r²SCAN run on β-moly disilicide, S_Si (remark: may be far off, from a poor partition) finished: Bader charge of the S atom (defect charge +2) = -0.89 e, Bader charge of the S atom (defect charge +1) = -0.85 e, Bader charge of the S atom (defect charge 0) = -0.91 e, Bader charge of the S atom (defect charge -2) = -0.95 e
r²SCAN run on InAl7N8 in Cm, S on N's site, an ordered alloy, on the 2a site with 4 Al neighbours at a mean 1.94 Å finished: Bader charge of the S atom (defect charge +1) = -1.71 e
r²SCAN run on rhombohedral YOF in R-3m, S on F's site finished: Bader charge of the S atom (defect charge +5) = 2.45 e, Bader charge of the S atom (defect charge +1) = -0.24 e, Bader charge of the S atom (defect charge -1) = -1.29 e
r2SCAN+rVV10 run on AsGeSe in #52, S_Se finished: Bader charge of the S atom (defect charge 0) = -0.75 e
r²SCAN run on α-niobium(IV) oxide in #88, S_O, site 16f (3 × Nb, mean bond length 2.04 Å) finished: Bader charge of the S atom (defect charge 0) = -0.95 e
r²SCAN run on rutile tin(IV) oxide, S_O finished: Bader charge of the S atom (defect charge +6) = 2.56 e, Bader charge of the S atom (defect charge +4) = 1.21 e, Bader charge of the S atom (defect charge 0) = -0.93 e
r2SCAN+rVV10 run on H-covered GaN(0001) with a 2×2 N-adatom reconstruction, neutral S atom on N's site, 1.05 nm² surface cell (remark: the polar slab has an unscreened field) finished: Bader charge of the S atom (in the fourth atomic layer) = -1.06 e, Bader charge of the S atom (in the sixth atomic layer) = -1.06 e
r²SCAN run on sinoite (disilicon dinitride oxide), S_N finished: Bader charge of the S atom (defect charge +1) = -1.54 e, Bader charge of the S atom (defect charge -1) = -1.43 e, Bader charge of the S atom (defect charge -2) = -1.32 e, Bader charge of the S atom (defect charge -3) = -1.33 e